Calculated properties

Q: What does DFT (PBE) give for orthorhombic Nb2CN (space group Pmm2) (biaxially strained by +1% in the (100) plane)?
A: The a-axis length is 2.860 Å, the length of lattice vector b is 3.045 Å, the unit-cell parameter c is 5.255 Å, the theoretical density is 7.688 g/cc, the ⟨dNN⟩ is 2.254 Å and the shortest N–neighbor distance in the first coordination shell is 2.262 Å.